DFT results

GGA-PBEsol run on L10 NiZn (P4/mmm), -0.5% uniaxial strain along [110] finished: density of states within about 0.2 eV of the Fermi energy = 0.319 states/eV per atom
r²SCAN run on CuGaO2 (P-6m2) finished: density of states within about 0.2 eV of the Fermi energy = 0.572 states/eV per atom, average vF = 2.536 10⁵ m/s, largest local spin magnetic moment μ_spin = 0.000 μ_B
r²SCAN run on LuNi2 Laves phase (Fd-3m), -0.8% uniaxial strain along [001] finished: density of states within about 0.2 eV of the Fermi energy = 0.613 states/eV per atom
GGA-PBE run on zinc-blende GaBi (F-43m), under biaxial strain of -2% in the (110) plane finished: density of states within about 0.2 eV of the Fermi energy = 0.123 states/eV per atom, E(ε) − E(0) = 5.788 meV atom⁻¹, mean in-plane stress σ∥ (positive = tensile) = -1.396 GPa
r²SCAN run on Pd (Fm-3m) finished: density of states within about 0.2 eV of the Fermi energy = 2.077 states/eV per atom, average vF = 2.878 10⁵ m/s, Tm = 1534 K; vs experimental value: melting point = 1554 °C (99.5% purity)
GGA-PBE run on A15 Mo3Ge (Pm-3n) finished: density of states within about 0.2 eV of the Fermi energy = 0.542 states/eV per atom
vdW-DF-C09 run on TaVSe5 (I4mm), at 4 GPa (remark: doubtful: it relaxed to a cell whose proportions differ from the given one's by over 8%) finished: density of states within about 0.2 eV of the Fermi energy = 0.623 states/eV per atom
PW91 run on V2O5 (I4/mmm), using the Ta2O5 cell parameters finished: density of states within about 0.2 eV of the Fermi energy = 0.321 states/eV per atom, largest local spin magnetic moment μ_spin = 0.322 μ_B